Calculations on LaPb₃ (100) [Pm3̄m] deposited on ScN (100) [Fm3̄m] with r²SCAN+rVV10 (remark: this method failed a lab check: work of separation) yield a W_sep of 0.92 J/m^2. Calculations on the interface of Hg₀.₅₆₂₅Cd₀.₃₁₂₅Mg₀.₁₂₅Te with CdTe, strained to CdTe (001) with HSE06 with spin–orbit coupling yield a ΔE_c (second layer relative to the first layer) of 0.561 eV, a ΔE_v (first layer relative to the second layer) of 0.199 eV, a calculated bandgap of the first layer of 0.506 eV and a calculated bandgap of the second layer of 1.266 eV. With HSE06 with spin–orbit coupling, we obtain for the interface of InAs with In₀.₃₁₂₅Al₀.₆₈₇₅As₀.₃₇₅Sb₀.₆₂₅, strained to GaSb (001) a ΔE_c (second layer relative to the first layer) of 1.176 eV, a ΔE_v (first layer relative to the second layer) of -0.146 eV, a calculated bandgap of the first layer of 0.263 eV and a calculated bandgap of the second layer of 1.292 eV. With r²SCAN+rVV10 with HSE06 band edges, we obtain for NbGa₃ (112) [I4/mmm] deposited on HfZrO₄ (001) [P1̄] [baddeleyite (001)] (remark: this method failed a lab check: a barrier's change between two metals on one substrate) an n-type Schottky barrier of 1.50 eV and a p-type Schottky barrier of 3.87 eV. Calculations on BiScO3/KNbO3 on BiScO3(001) with a dielectric-dependent hybrid with spin–orbit coupling yield a ΔE_v (first layer relative to the second layer) of 0.473 eV, a calculated bandgap of the first layer of 3.488 eV and a calculated bandgap of the second layer of 2.833 eV. Calculations on 1L-Cu₂WS₄/1L-MoSTe with r²SCAN+rVV10 with HSE06 band edges (remark: this method failed a lab check: barrier for holes) yield a ΔE_v (bottom layer relative to the top layer) of 1.555 eV. Calculations on NiSi (001) [Pnma] deposited on Mo₅Si₃ (100) [I4/mcm] with r²SCAN+rVV10 yield a W_sep of 4.19 J/m^2, a d_min (film–substrate) of 2.42 angstrom and a CPD of 0.44 eV. With HSE06 with spin–orbit coupling, we obtain for the interface of In₀.₄₃₇₅Al₀.₃₇₅Ga₀.₁₈₇₅As with GaSb₀.₅₆₂₅As₀.₄₃₇₅, strained to InP (001) a ΔE_c (second layer relative to the first layer) of 0.156 eV, a ΔE_v (first layer relative to the second layer) of -0.663 eV, a calculated bandgap of the first layer of 1.199 eV and a calculated bandgap of the second layer of 0.693 eV. Calculations on TiB₂ (0001) [P6/mmm] deposited on SrCO₃ (001) [Pnma] with r²SCAN+rVV10 yield a d_min (film–substrate) of 2.09 angstrom and an interfacial dipole of 4.43 eV. Calculations on the ScNi₂/F-terminated diamond (100) contact with DFT (r2SCAN) yield a specific interfacial energy of -2.24 J/m^2. Calculations on a film of Co (0001) on baddeleyite-structured ZrO₂ (001) with r²SCAN+rVV10 yield a film–substrate separation of 1.45 angstrom. With r²SCAN+rVV10 with HSE06 band edges, we obtain for an YN (100) [Fm3̄m]/SrTiO₃ (100) [Pm3̄m] heterostructure a ΔE_v (film relative to the substrate) of 1.57 eV and a ΔE_c (film relative to the substrate) of -0.70 eV.